DFT results

Q: What does AMSET without the carriers' screening of phonons (r2SCAN's bands fitted to HSE06's, with spin-orbit coupling) give for sulvanite-type Cu3VTe4 (space group P-43m)?
A: The hole mobility at p = 10¹⁹ cm⁻³ and 600 K (AMSET) is 104 cm²/Vs.

Task: estimate the AMSET without the carriers' screening of phonons (r2SCAN's bands fitted to HSE06's, with spin-orbit coupling) result for Ge₂TeS₂ (space group Cc).
Answer: hole mobility at p = 10¹⁹ cm⁻³ and 600 K (AMSET) 5 cm²/Vs

Q: What does AMSET without the carriers' screening of phonons (r2SCAN's bands fitted to HSE06's, with spin-orbit coupling) give for MgZnSi₂Sb₄ (space group I4̄)?
A: The hole mobility at p = 10¹⁹ cm⁻³ and 600 K (AMSET) is 134 cm²/Vs.